Simulation summary

With PBEsol, we obtain for stannite Cu2CdSnSe4 in I-42m (-2% uniaxial strain along [100]) a computed band-gap energy of 0.0 eV. Measurements on unstrained Cu2CdSnSe4 (stannite, I-42m) find a band gap of 0.9 eV (298 K). With MN15-L, we obtain for Fe₃IrSi₄ in R3 an electronic density of states near the Fermi level (within about 0.2 eV) of 0.527 states/eV per atom, a spin polarisation near the Fermi level of -50.12 % and a maximum local spin moment of 1.669 μ_B. With vdW-DF2, we obtain for Cd₂SeTe in P3m1 (under +4.5% shear between [0001] and [112̄0]) an energy relative to the unstrained structure of 2.074 meV/atom and a shear stress component of 0.414 GPa. With PBEsol, we obtain for In₃GaTe₂S₂ in F222 (external pressure of 3 GPa) (remark: doubtful: the k-mesh, or the interpolation on it, may be too coarse) an atomic volume of 24 Å³/atom. Calculations on InGa₃P₂Sb₂ in Cmm2 with MACE-MPA-0 (machine-learned potential) yield a bulk elastic modulus of 57 GPa. Calculations on Ag5Li3 in P4/mmm (at 6 GPa) with optB88-vdW yield an electronic density of states near the Fermi level (within about 0.2 eV) of 0.331 states/eV per atom. Calculations on SiGe in P4̄m2 ((100) plane strained biaxially by +1%) with PBEsol yield a median energy of optical transitions of 3.420 eV, an energy relative to the unstrained structure of 2.416 meV/atom and an average in-plane stress (tensile positive) of 1.796 GPa. With AM05, we obtain for NiGaPb₂O₆ in R3 a net spin moment of 0.2 Bohr magnetons per atom. Calculations on Sn₃Zn₃Se₅Te in P3m1 with r2SCAN yield an atomic volume of 31 Å³/atom. With LDA, we obtain for Xe in Im3̄m (external pressure of 0.5 GPa) a median energy of optical transitions of 9.660 eV. With RPA@r2SCAN, we obtain for LiZn₂ScO₄ in I4̄ an energy relative to the ordered I4̄2m structure of 5.225 meV/atom. Calculations on C₆H₃I₂NSe₃ in P1̄ (under uniaxial strain of -1.5% in the [010] direction) with r2SCAN+D3(BJ) yield a longest center-to-vertex distance in the I coordination polyhedron of 2.106 angstrom and an avg. transverse strain ε_T of 0.509 %. Calculations on Pb₇SnS₈ in Fm3̄m with r2SCAN yield an isotropic shear modulus μ (Hill approximation) of 32.46 GPa, a Hill-averaged Young's modulus of 82.04 GPa, a C11 of 139.1 GPa, a C12 of 17.24 GPa and a C44 of 20.71 GPa. With r2SCAN, we obtain for Zr3TiSe4 in Fdd2 (-2.4% biaxial strain in the (100) plane) a longest center-to-vertex distance in the Se coordination polyhedron of 2.762 angstrom and an ε_⊥ (normal to the (100) plane) of 2.762 %. Calculations on C13H10N4Te5 in C2 with rVV10 yield a hole effective mass (harmonic mean over directions) of 1.127 m₀. With MACE-MPA-0 (machine-learned potential), we obtain for Ga3Al5PAs7 in Pm a formation energy from the elements of -0.4 eV per atom.